Computed values

SnBiSbO6 [P-31c, #163], antisite Sn on the Sb sublattice, optimal growth conditions for forming the defect by r2SCAN with HSE06 band edges → defect formation enthalpy with the Fermi energy at midgap 0.15 eV